{"formula": "bare rutile TiO2(110)", "case": "ordered monolayer of the thiol C12H26S (R-SH → RS* + H*, R = dodecyl, H* on a surface anion), 2.61 molecules per nm², 1 per cell", "xc": "optB88-vdW on rev-vdW-DF2 geometries", "remark": "not checked against measurements; sensitive to the slab's thickness", "monolayer formation energy per molecule from the uncoated substrate and the vapor (negative values favorable) [eV]": -2.25}